| Compound | Symmetry | Case | Functional | Remark | net magnetic moment μ [μ_B/atom] |
|---|---|---|---|---|---|
| CoCu11 | C2/m | +3% (010) biaxial strain | HSE06 | - | 0.17 |
| Co6CuAg | Pmm2 | under 5 GPa | HSE06 | doubtful: the cells may be in different spin or electronic states, so their differences needn't come from the stated change | 1.48 |
| BaOsF6 | R-3m | at 5 GPa | r²SCAN+D3(BJ)-ATM | - | 0.25 |
| Co5Cu3 | R-3m | +0.75% (0001) biaxial strain | BEEF-vdW | - | 1.02 |